{"formula": "Ta4Al3", "sg": "P6/mmm", "xc": "r²SCAN", "D_calc [g/cc]": 11.54, "decomposition energy (negative if stable) [meV per atom]": 60, "cohesive energy [eV per atom]": 6.34, "DOS(EF) [per eV per atom]": 0.68}
{"formula": "Hf2(CN2)N2", "sg": "P-3m1", "xc": "r2SCAN+rVV10", "D_calc [g/cc]": 8.27, "decomposition energy (negative if stable) [meV per atom]": -36, "cohesive energy [eV per atom]": 7.09}
{"formula": "SrNiTeO6", "sg": "P312", "xc": "r2SCAN+rVV10", "D_calc [g/cc]": 5.23, "decomposition energy (negative if stable) [meV per atom]": -45, "cohesive energy [eV per atom]": 4.65}
{"formula": "Ag6MgS4", "sg": "P42/nmc", "xc": "r2SCAN+rVV10", "D_calc [g/cc]": 5.86, "decomposition energy (negative if stable) [meV per atom]": 61, "cohesive energy [eV per atom]": 3.35}
{"formula": "In3S4", "sg": "Fd-3m", "xc": "r²SCAN", "D_calc [g/cc]": 4.65, "decomposition energy (negative if stable) [meV per atom]": 74, "cohesive energy [eV per atom]": 3.39, "DOS(EF) [per eV per atom]": 0.32}
{"formula": "Ca3AlAs3", "sg": "Pnma", "xc": "r²SCAN", "D_calc [g/cc]": 3.59, "decomposition energy (negative if stable) [meV per atom]": -30, "cohesive energy [eV per atom]": 3.90}
{"formula": "SnSb2Te4", "sg": "R-3m", "xc": "vdW-DF-cx", "D_calc [g/cc]": 6.52, "decomposition energy (negative if stable) [meV per atom]": 2, "expt.": "density = 6.493 g/cm³ (trigonal, calculated from lattice parameters)"}
{"formula": "CsTlSiSe3", "sg": "C2/m", "xc": "r2SCAN+rVV10", "D_calc [g/cc]": 5.12, "decomposition energy (negative if stable) [meV per atom]": -7, "cohesive energy [eV per atom]": 3.55}